First-principles data

Q: What does r2SCAN meta-GGA give for an O atom (bonded to 2 Ga and 1 Zn; 3.46 Å from the defect) at interstitial H (charge +1; as a hydroxyl; nearest metals Ga at 2.4 Å, In at 2.7 Å, Ga at 2.8 Å, Zn at 2.9 Å and Ga at 2.9 Å) in amorphous InGaZnO4 of low density (5.53 g/cm³) (remark: such values missed their lab check; a learned potential made the glass)?
A: The quadrupole coupling C_Q of ¹⁷O is 4.94 MHz and the field-gradient asymmetry η is 0.34.